Simulation summary

formula	symmetry	case	method	electronic density of states near the Fermi level (within about 0.4 eV) [states/eV per atom]
fluorite-type PtSn2	Fm-3m	Cu substituting for Pt, 1 in 8	DFT (r2SCAN)	0.326